Simulation summary

r2SCAN+rVV10 gives the (0001) surface of W2Se3S (P-6m2) (terminated by Se over W, Se, Se, W, Se and S and, on the other side, terminated by Se over W, Se and S) an average surface energy of the two slab faces of 0.20 J m-2, a cleavage energy of 25.3 meV/Å² and a mean direction-averaged surface stress (tensile positive) of 0.0 N/m.

r2SCAN gives the (001) surface of Ti3MnFe2 intermetallic (P4/mmm) (terminated by Mn over Ti and, on the other side, terminated by Ti over Fe, Ti and Fe) an average surface energy of the two slab faces of 1.87 J m-2 and a mean direction-averaged surface stress (tensile positive) of -0.3 N/m.